DFT results

Within GGA-PBEsol, V₂U (Fd3̄m) is found to have a bulk modulus B of 161 GPa.